GGA-PBEsol gives TlGaPAs [Pmm2, No. 25] ((001)-plane biaxial strain: +0.75%) a longest distance from Tl to its first shell of neighbours of 2.655 Å and a strain normal to the (001) plane of -0.778 %.